GaAs:N (F-43m, [N] = 1.4×10²¹ cm⁻³, 6.25% of the As sublattice), periodic array of neutral dopants, at the undoped r2SCAN lattice, no spin-orbit coupling; DFT-r2SCAN (remark: the same calculation in HSE06 missed its lab check); computed change in the band gap on doping (between the host-like band edges) -0.661 eV
W-substituted InGaZnO4 (R3m, 25% of the In sublattice, 3.1×10²¹ cm⁻³), crystal with Ga and Zn in separate layers, periodic array of neutral dopants, at the undoped r2SCAN lattice, no spin-orbit coupling; LAK on r2SCAN geometries (remark: the same calculation in HSE06 missed its lab check; dopant states pin the Fermi level, so the carrier count is an estimate); computed change in the band gap on doping (between the host-like band edges) 0.119 eV
W-substituted InGaZnO4 (R3m, 11.1% of the Zn sublattice, 1.4×10²¹ cm⁻³), crystal with Ga and Zn in separate layers, periodic array of neutral dopants, at the undoped r2SCAN lattice, site symmetry m, no spin-orbit coupling; HSE06 on r2SCAN geometries (remark: this method missed its lab check); computed change in the band gap on doping (between the host-like band edges) -0.128 eV
Si3Ge in the P-4m2 structure with 3.12% substitution of Ge by C (3.8×10²⁰ cm⁻³), ordered alloy, periodic array of neutral dopants, at the undoped r2SCAN lattice, no spin-orbit coupling; TASK on r2SCAN geometries (remark: the same calculation in HSE06 missed its lab check); computed change in the band gap on doping (between the host-like band edges) -0.008 eV